The Ni_Al defect in alpha-Al2O3 (charge 0, spin 1/2, about C1 symmetry, nucleus: O with 1 Ni at 1.87 Å and 3 Al at 1.87 to 2.00 Å, 1.87 Å from the atom with the most spin) was studied in DFT-HSE06, where its isotropic ¹⁷O hyperfine coupling a equals 1.48 MHz, its axial ¹⁷O hyperfine coupling b (A∥ = a + 2b) equals 5.35 MHz, its quadrupole coupling eQVzz/h of ¹⁷O equals -5.69 MHz, its field-gradient asymmetry η equals 0.57, its net spin on the atom (in its Voronoi cell) equals -0.041 electrons and its net s spin on the atom (in its PAW sphere) equals -0.001 electrons.
Sc on Hf's site in HfO2 (Pca21) (charge +1, spin 1, about C1 symmetry, nucleus: O with 3 Hf at 2.06 to 2.16 Å, 2.67 Å from the atom with the most spin) was studied in PBEsol on HSE06 geometries (remark: a lower, rearranged state exists; the electron may be partly the host's own), where its isotropic ¹⁷O hyperfine coupling a equals -2.08 MHz, its axial ¹⁷O hyperfine coupling b (A∥ = a + 2b) equals -6.96 MHz, its quadrupole coupling eQVzz/h of ¹⁷O equals 0.82 MHz and its net spin on the atom (in its Voronoi cell) equals 0.090 electrons.